First-principles data

## Y2CoNi3Ge4 (space group P-4m2)
r²SCAN results
volume per atom: 15.8 A^3/atom

## triclinic C12H30Cl2N2NiO6 (space group P-1, No. 2)
r2SCAN+rVV10 results
volume per atom: 7.9 A^3/atom

## CaLaRhCu (space group Amm2)
r²SCAN results
volume per atom: 23.5 A^3/atom

## orthorhombic Cu1 Li1 Se1 (space group Pnma, No. 62)
r²SCAN results
volume per atom: 15.6 A^3/atom